Q: What does HSE06 hybrid DFT give for LuSeO3F (space group #2)?
A: The calculated band gap E_g is 5.51 eV.

Q: What does r2SCAN+D3(BJ) give for Zr2HfS3Te3 (space group #8)?
A: The unit-cell parameter a is 19.71 Å, the lattice constant b is 3.786 Å, the cell length c is 6.531 Å, the ρ_calc is 5.750 g/cm^3, the average nearest-neighbour interatomic distance is 2.645 Å and the lattice parameter β (conventional cell) is 95.54 deg.

Q: What does WC give for Pt6Sc2B (space group #225)?
A: The density of states N(E) averaged over approximately E_F ± 0.2 eV is 0.714 states/eV per atom.

Task: estimate the GGA-PBEsol result for VTiCSi (space group #164).
Answer: ΔE_f -0.77 eV atom⁻¹